First-principles data

compound & symmetry & case & method & ionization potential (IP) [eV] \\
\hline
ordered Hf0.5Zr0.5S2 & C2/m & nanosheet, 2-layer slab & PBE+D3(BJ) & 6.3 \\